{"compound": "orthorhombic LaPr₂AlN₄", "space_group": "Ima2", "method": "r²SCAN+rVV10", "mean atomic volume [Å3/atom]": 16.5}
{"compound": "monoclinic potassium dithorium phosphate", "space_group": "C2/c", "method": "DFT (r2SCAN)", "modulus of elasticity in shear [GPa]": 49, "modulus of elasticity [GPa]": 124}
{"compound": "CaSiF6", "space_group": "P42/mcm", "method": "DFT (r2SCAN)", "ΔEf [eV atom⁻¹]": -3.74, "experiment": "CaSiF6 (tetragonal): formation enthalpy = -2824 kJ/mol, or -3.659 eV/atom (298.15 K)"}
{"compound": "triclinic sodium metathioantimonite", "space_group": "P1", "method": "derived from HSE06, and from the study of doping limits (r²SCAN, against HSE06's band edges)", "energy difference between the n-type and p-type doping limits [eV]": 0.42}
{"compound": "trigonal CuNi₁₆IrO₁₈", "space_group": "P312", "method": "r²SCAN+U", "mean atomic volume [Å3/atom]": 9.3}
{"compound": "trigonal Ti₂Nb₄Cd₄Al₂C₃", "space_group": "P3̄m1", "method": "r²SCAN+rVV10", "volumetric mass density [g/cc]": 7.12, "energy relative to the most stable decomposition products [meV atom⁻¹]": -13, "cohesive energy (E_coh) [eV atom⁻¹]": 5.39, "electronic density of states at the Fermi level N(EF) [per eV per atom]": 0.31}
{"compound": "CuNi3Te4", "space_group": "C2/m", "method": "r²SCAN+rVV10", "volumetric mass density [g/cc]": 8.39, "energy relative to the most stable decomposition products [meV atom⁻¹]": 74, "cohesive energy (E_coh) [eV atom⁻¹]": 3.74, "electronic density of states at the Fermi level N(EF) [per eV per atom]": 0.62}
{"compound": "LiAlTe2", "space_group": "P-4m2", "method": "hybrid DFT (HSE06)", "calculated smallest valence-to-conduction band separation at the same k-point [eV]": 2.40}
{"compound": "cubic Cs₂KYH₆", "space_group": "Fm3̄m", "method": "PBE0", "magnetic moment [μB/atom]": 0.00}
{"compound": "tetragonal Na₄Ag₂MnCl₈", "space_group": "I4/mmm", "system": "gap: HSE06, wavelength: 589, thickness: 500", "method": "r²SCAN+rVV10 with independent particles and HSE06's gap, at 589 nm", "index of refraction at λ = 589 nm (if hν is below the direct bandgap)": 1.79, "double refraction at 589 nm (if that is longer than the direct-gap wavelength)": 0.005}
{"compound": "orthorhombic Na₂LiBa₄AgTe₄F₄", "space_group": "P222", "system": "potassium on the barium site", "method": "the study of a defect (r²SCAN+rVV10, against HSE06's band edges, with one trapped carrier's self-interaction removed)", "ΔEf of the defect at midgap under optimal growth conditions for its formation [eV]": -0.31}
{"compound": "LaSi", "space_group": "I41/amd", "method": "revTPSS", "ΔEf [eV atom⁻¹]": -0.78, "experiment": "LaSi (Pnma): formation enthalpy = -130 kJ/mol (298 K)"}
{"compound": "Tb2MoSi2", "space_group": "C2/m", "method": "DFT (r2SCAN)", "ΔEf [eV atom⁻¹]": -0.68}
{"compound": "tetragonal LiAl₃As₂Se₂", "space_group": "P4̄m2", "method": "r²SCAN+rVV10", "bulk modulus B0 [GPa]": 56}
{"compound": "orthorhombic HfTi₁₀Pt₂B₁₈", "space_group": "Cmmm", "method": "a learned potential, on a structure that the potential relaxed and DFT didn't", "volume after relaxation with a machine-learning interatomic potential instead of DFT [Å3/atom]": 9.50, "E_f (MLIP energy and geometry, not DFT-relaxed) [eV atom⁻¹]": -1.021, "ML-potential decomposition energy (negative if stable, structure relaxed by the potential and not by DFT) [meV atom⁻¹]": 28}
{"compound": "monoclinic Sr₂ScSbO₆", "space_group": "P2₁/c", "system": "neutral oxygen vacancy", "method": "DFT (r2SCAN)", "change in total cell magnetization due to one vacancy [μB]": 0.00}